| Crystal | Space group | Case | Method | Remark | Result |
|---|---|---|---|---|---|
| cubic V2MoCr | F-43m | +3% biaxial strain in the (001) plane | r2SCAN meta-GGA | without LO-TO splitting | ω_max(Γ) 296 1/cm |
| B8 MgTe | - | +0.5% biaxial strain in the (0001) plane | AM05 | - | elastic strain energy 0.389 meV/atom; mean in-plane stress (negative in compression) 0.493 GPa |
| orthorhombic Zr2AgZn | Pmm2 | - | TM | - | D(E) averaged from about 0.2 eV below to about 0.2 eV above EF 0.840 states/eV per atom; average vF 3.312 10⁵ m/s |
| monoclinic Pd2Pt2Ge | Pm | - | r2SCAN+SOC | - | D(E) averaged from about 0.4 eV below to about 0.4 eV above EF 0.552 states/eV per atom; ΔH_mix relative to Pd4Ge (Cmmm) and Pt4Ge (Cmmm) -14.12 meV/atom |